{"compound": "tantalum sulfide TaS2", "system": "freestanding sheet", "method": "vdW-DF-cx", "remark": "doubtful: the cell's symmetry or starting geometry may have kept it from a lower structure", "mean density of states in a window of roughly ±0.4 eV centred on EF [states/eV per atom]": 0.629}